Simulation summary

r²SCAN+rVV10 gives InAg2Se2S (space group No. 9) a mean energy of the filled selenium 4p states measured from the Fermi level of -2.63 eV, a number of electrons in occupied 3p states per S atom of 4.8 and a mean energy of the filled sulfur 3p states measured from the Fermi level of -2.93 eV.
r²SCAN+U gives Pu2Rb2Br7 (space group No. 65) a mean energy of the filled bromine 4p states measured from the Fermi level of -4.26 eV.